Computed values

Crystal, System, Method, Remark, Result
"MoOCl4 adsorption complex on OH-covered amorphous Al2O3, with 7.2 OH groups/nm²", "coverage 0.90 × 10¹⁴ cm⁻², molecular state", r2SCAN+rVV10, "one small patch, and a learned potential made the glass; the surface is metastable, as it has a lower form", "shortest Mo(adsorbate)-O(surface) bond length 2.22 Å; shortest hydrogen bond donated by surface O-H groups, H···Cl distance 2.29 Å; largest change in Mo-Cl bond length on adsorption 0.080 Å; largest change in Mo-O bond length on adsorption 0.010 Å"
"MoF6/anatase-TiO2(101), clean surface", "coverage 0.86 × 10¹⁴ cm⁻², molecular state", r2SCAN+rVV10, "at best metastable, as a reacted form is lower in r2SCAN+rVV10", shortest Mo(adsorbate)-O(surface) bond length 2.07 Å; shortest F(adsorbate)-Ti(surface) bond length 2.06 Å; largest change in Mo-F bond length on adsorption 0.181 Å